DFT results

Within r2SCAN+rVV10, Fm-3m NiSi2(110) on Im-3m W(110) is found to have a work of separation W_sep of 4.52 J/m2, a shortest film–substrate distance of 2.54 Å and a contact potential difference (CPD) of -0.200 eV.